First-principles data

Crystal & Symmetry & Case & Functional & Remark & Result \\
\hline
ZrMo2O8 & P-3m1 & (0001) surface, ending in O over Mo, from the bulk band edges & DFT-HSE06 & - & valence band maximum below the vacuum level 9.93 eV \\
Ga1 S1 & R3̄m, #166 & F(S) defect & r2SCAN+rVV10 with HSE06 band edges & further charges may be stable & zero-phonon energy for electron capture at a centre of charge 0 1.21 eV; lattice reorganization energy λ (e⁻ capture, initial q = 0) 0.83 eV; average phonon energy ⟨ħω⟩ for electron trapping at a defect of charge 0 18 meV; Huang–Rhys factor S (lower bound, electron capture, q = 0) 47.4; classical electron capture barrier for charge state 0 0.04 eV \\